First-principles data

## tetragonal P4mm PbTiO$_3$(001) ferroelectric capacitor with Pt(001) electrodes under short-circuit boundary conditions, 17 cation planes thick, ending in PbO, fcc Pt strained to fit the film, abrupt single-domain model, with La in place of all the outermost cations at its top interface, polarized toward the top interface, at the interface that the polarization points toward
r2SCAN+rVV10 results
remark: not checked against measurements
areal density of contacts from the film's La to the electrode's Pt: 26.6 per nm²
shortest length of contacts from the film's La to the electrode's Pt: 3.04 Å
mean length of contacts from the film's La to the electrode's Pt: 3.06 Å